Computed values

We ran LDA on MgCo2O3 [Immm, #71] (remark: not the ground state; doubtful) and found that its spin polarisation near the Fermi level is -74.51 %.
When the TiV2(10-10) surface [P63/mmc, #194] (8.7 Å film) is calculated with r²SCAN, the theoretical band gap is 0.0 eV.
We ran HSEsol on the LaRhGe(11-20) surface [P63/mmc, #194] (4.2 Å film) (remark: doubtful: it includes the strain energy of another functional's geometry) and found that its surface energy is 1.3 J/m2.
We ran r²SCAN on S substituting for P (4-fold site) in SrRh4P3 [P4/mmm] (1 in 12) and found that its density of states within about 0.4 eV of the Fermi level is 0.365 states/eV per atom.
We ran r²SCAN on Ga on the Ni site (next to 6 Cu and 6 Ni) in Co2NiCu3 [P3m1, #156] (16.7% Ga) and found that its density of states within about 0.4 eV of the Fermi level is 0.639 states/eV per atom, its spin polarisation near the Fermi level is -49.16 %, its net spin moment of the cell is 23.28 μB and its largest spin moment on one atom is 1.868 μB.
We ran r²SCAN on ordered NbW0.5Mo1.5 [Cmmm, #65] and found that its density of states within about 0.4 eV of the Fermi level is 0.521 states/eV per atom.
When a sheet of HgHI [P1] (2 layers) is calculated with rMGGAC, the electron affinity is 3.8 eV.
We ran GGA-PBEsol on Pt5Cu7 [P3m1, #156] and found that its density of states within about 0.4 eV of the Fermi level is 0.532 states/eV per atom.